DFT results

With r2SCANh, of the electrons alone, at long wavelengths, we obtain for CuScS2 (P3m1) a birefringence of 0.018 and a refractive index of 2.851. With HSE06, on the structure from r2SCAN, of the electrons alone, at long wavelengths, we obtain for berthierite (FeSb2S4) a birefringence of 0.570 and a refractive index of 3.095. With r2SCAN, of the electrons alone, at long wavelengths, we obtain for CaMgSi2O6 diopside a birefringence of 0.037 and a refractive index of 1.689. When it is measured, the size of the birefringence is 0.03 (diopside, single crystal, at 589 nm, natural mineral, gamma minus alpha) and the refractive index is 1.67 (diopside, at 589 nm, anisotropic crystal). Calculations on Mg(BrO3)2·H2O (P21/c) with r2SCAN0, of the electrons alone, at long wavelengths yield a birefringence of 0.087 and a refractive index of 1.541. With r2SCAN, of the electrons alone, at long wavelengths, we obtain for ZnGa2S4 (P-42m) a birefringence of 0.023 and a refractive index of 2.357. With HSE06, on the structure from r2SCAN+U, of the electrons alone, at long wavelengths, we obtain for columbite MnNb2O6 a birefringence of 0.109 and a refractive index of 2.198. Calculations on K2Cu3Ge5O14 (P-1) with HSE06, on the structure from r2SCAN+U, of the electrons alone, at long wavelengths yield a birefringence of 0.124 and a refractive index of 1.758. With r2SCANh, of the electrons alone, at long wavelengths, we obtain for Tl2HgSiSe4 (I-42m) a birefringence of 0.195 and a refractive index of 2.801. Calculations on CsSbAsS4 (P-1) with r2SCAN, of the electrons alone, at long wavelengths yield a birefringence of 0.657 and a refractive index of 2.562. With HSEsol, of the electrons alone, at long wavelengths, we obtain for Mg2Hg2TeSe3 (C2) a birefringence of 0.027 and a refractive index of 2.558. Calculations on LuO(OH) (P21/m) with HSE06, of the electrons alone, at long wavelengths yield a birefringence of 0.059 and a refractive index of 1.837. With HSE06, of the electrons alone, at long wavelengths, we obtain for K2Ti12O25 (P1) a birefringence of 0.198 and a refractive index of 2.108. With HSE06, on the structure from r2SCAN+U, of the electrons alone, at long wavelengths, we obtain for Ba2VO4 (P21/c) a birefringence of 0.052 and a refractive index of 1.922. With r2SCAN, of the electrons alone, at long wavelengths, we obtain for AlGeTe3 (R-3) a birefringence of 0.979 and a refractive index of 3.280. Calculations on Mg3MoO6 (R3) with r2SCAN, of the electrons alone, at long wavelengths yield a birefringence of 0.023 and a refractive index of 2.066. Calculations on ZnTiN2 (Pna21) with r2SCANh, of the electrons alone, at long wavelengths yield a birefringence of 0.082 and a refractive index of 2.601. With r2SCANh, of the electrons alone, at long wavelengths, we obtain for GaAsO4 (C2221) a birefringence of 0.004 and a refractive index of 1.624. Calculations on LiNbO3-type ZnSnO3 (R3c) with r2SCAN, of the electrons alone, at long wavelengths yield a birefringence of 0.035 and a refractive index of 2.080. With r2SCAN, of the electrons alone, at long wavelengths, we obtain for Na2Ga2GeS6 (Fdd2) a birefringence of 0.122 and a refractive index of 2.069. Calculations on Y3VO6 (R-3) with HSE06, on the structure from r2SCAN+U, of the electrons alone, at long wavelengths yield a birefringence of 0.033 and a refractive index of 1.953. With HSE06, of the electrons alone, at long wavelengths, we obtain for BaSr3Ti4O12 (P4/mmm) a birefringence of 0.001 and a refractive index of 2.268. With r2SCAN, of the electrons alone, at long wavelengths, we obtain for CaHo2ZrN4 (Fmm2) a birefringence of 0.107 and a refractive index of 2.861. With r2SCANh, of the electrons alone, at long wavelengths, we obtain for La2W2O9 (P-1) a birefringence of 0.157 and a refractive index of 2.079. With HSE06, of the electrons alone, at long wavelengths, we obtain for ZnAlSbTe (R3m) a birefringence of 0.022 and a refractive index of 2.947.